cubic Hf-Pd-Ag-Al compound HfPdAgAl in F-43m
functional: HSE06
E_form: -0.54 eV/atom

Sc2V2O7 in C2/m, spins ferromagnetic
functional: PBEsol
E_form: -3.00 eV/atom

tetragonal HfZrSi2 (hafnium zirconium silicide) in P4/mmm
functional: r2SCAN
E_form: -0.68 eV/atom

trigonal SiP2O6F2 in P-3
functional: rev-vdW-DF2
E_form: -2.55 eV/atom

tetragonal WMn2Ge (tungsten manganese germanide) in P4/mmm
functional: PBEsol
E_form: -0.09 eV/atom

La3ScPt4 in P4/mmm
functional: HSE06
E_form: -1.18 eV/atom

tetragonal La-Co-In compound LaCoIn6 in P4/mmm
functional: r2SCAN
E_form: -0.23 eV/atom

monoclinic Ag-Rh-Cu-Al compound Ag3Rh3Cu6Al4 in Cm
functional: r2SCAN
E_form: -0.27 eV/atom

hexagonal HgTe (mercury(II) telluride) in P6_3/mmc
functional: HSE06
remark: doubtful: it includes the strain energy of another functional's geometry
E_form: -0.11 eV/atom
experimental value: HgTe (F-43m): formation enthalpy = -33.9 kJ/mol (298 K)

monoclinic Sr2Sn3O8 (strontium tin oxide) in C2/m
functional: AM05
E_form: -2.21 eV/atom

Cs2RbBiF6 in Fm-3m
functional: PBEsol
E_form: -2.64 eV/atom

orthorhombic C7H9N in Fdd2
functional: PET-OMAD-S+D3(BJ) (machine-learned potential)
E_form: -0.09 eV/atom

tetragonal Nb-Pd compound Nb2Pd in P4/nmm
functional: SevenNet-l3i5 (machine-learned potential)
E_form: -0.24 eV/atom

monoclinic InBiSn2Se2S3 in Cm
functional: PET-OMat-S (machine-learned potential)
E_form: -0.40 eV/atom

orthorhombic Fe2Te (iron telluride) in Cmcm
functional: HSE06
remark: doubtful: it includes the strain energy of another functional's geometry
E_form: 0.25 eV/atom

rhombohedral MgZnIn4Se8 (magnesium zinc indium selenide) in R3m
functional: r2SCAN
E_form: -0.78 eV/atom

trigonal Ni-Au-Sn compound Ni3AuSn2 in P3m1
functional: rSCAN
remark: doubtful: it includes the strain energy of another functional's geometry
E_form: -0.11 eV/atom

orthorhombic Zr-Pt-Al-Ga compound Zr3Pt3Al2Ga in Amm2
functional: MACE-MPA-0 (machine-learned potential)
E_form: -1.03 eV/atom

tetragonal MnFeSe2 (manganese iron selenide) in P-4m2
functional: HSE06+D3(BJ)
remark: doubtful: it includes the strain energy of another functional's geometry
E_form: -0.17 eV/atom

tetragonal Cu5PO4Te in P4/nmm
functional: BEEF-vdW
E_form: -0.86 eV/atom

triclinic In2TlCsICl3 in P1, ordered, space group P1, 45% unlike pairs
functional: PBEsol
E_form: -1.07 eV/atom

CdHgSSe in Pmm2
functional: r2SCAN
remark: doubtful: it includes the strain energy of another functional's geometry
E_form: -0.51 eV/atom

rhombohedral In4GaAsSb4 in R3m
functional: PET-OMat-S (machine-learned potential)
E_form: -0.10 eV/atom

monoclinic W3Hf2Ta3C8 (tungsten hafnium tantalum carbide) in P2/m
functional: r2SCAN
E_form: -0.53 eV/atom

cubic Zn-Li compound ZnLi7 in Fm-3m
functional: rVV10
E_form: -0.05 eV/atom

orthorhombic Cs2Li2ZrSe4 (cesium lithium zirconium selenide) in C222
functional: LDA
E_form: -1.35 eV/atom

TaNb4CrC3 in Cm
functional: SevenNet-0 (machine-learned potential)
E_form: -0.42 eV/atom

Zr2Co3NiSi4 in C222
functional: MS1
remark: doubtful: it includes the strain energy of another functional's geometry
E_form: -0.74 eV/atom

tetragonal Mg-Ta-Ag compound MgTaAg6 in P4/mmm
functional: r2SCAN
E_form: 0.25 eV/atom

Ta5Nb5Mn2 in Pmm2, Pmm2 order with 52% unlike pairs
functional: rSCAN
remark: doubtful: it includes the strain energy of another functional's geometry
E_form: 0.06 eV/atom

monoclinic Pd-In-Sn compound Pd8InSn2 in C2/m
functional: rev-vdW-DF2
remark: doubtful: it includes the strain energy of another functional's geometry
E_form: -0.45 eV/atom

Mn6Ga2C in Fm-3m
functional: PET-OMat-S (machine-learned potential)
E_form: -0.14 eV/atom